Calculated properties

cubic RuRhGa₂ (space group #225) was studied in MS2, where its density of states within about 0.2 eV of the Fermi level equals 0.268 states/eV per atom and its mean Fermi velocity equals 8.417 10⁵ m/s. orthorhombic Ba₂InBi (space group #38) (+1.2% shear strain between [100] and [001]) was studied in PBE, where its mean distance to the nearest neighbour equals 3.428 Å, its shortest distance from Bi to its first shell of neighbours equals 3.171 Å and its longest distance from Bi to its first shell of neighbours equals 3.179 Å.